DFT results

## Sn5GeSi4C2 (Cm)
r2SCAN results
atomic volume: 21.8 Å³ per atom

## Hg4ZnS4Te (Imm2)
Stillinger-Weber (force field) results
atomic volume: 25.4 Å³ per atom